DFT results

When NaScCuAgCl6 [R3] is calculated with DFT (r2SCAN) (remark: doubtful: the cell and its end members may not have kept one structure), the mixing enthalpy with respect to R3 NaScAg2Cl6 and R3 NaScCu2Cl6 is 6.918 meV/atom.